Compound; System; Method; Remark; C 1s binding energy (referenced to the vacuum level of the adsorbate-free surface, calibrated to one measured line) [eV]
a-HfO2 (6.7 OH/nm²); C atom (bonded to 3 H and C) of intact adsorbed EtOH, coverage 0.84 per nm²; r2SCAN ΔSCF on r2SCAN+rVV10 geometries; "its lab check passed, but had no case like this; one small patch, and a learned potential made the glass"; 289.70